[PBEsol on HSE06 geometries] AlN, germanium at the aluminum position adjacent to gallium at the aluminum position, charge 0, spin 1/2, about Cs symmetry, nucleus: Al with 4 N at 1.86 to 1.89 Å, 3.19 Å from the atom with the most spin (remark: this charge is never the stable one; the isotropic part lacks core polarization): ²⁷Al Fermi contact coupling A_iso = 22.8 MHz, ²⁷Al anisotropic hyperfine constant b (A∥ = a + 2b) = 1.73 MHz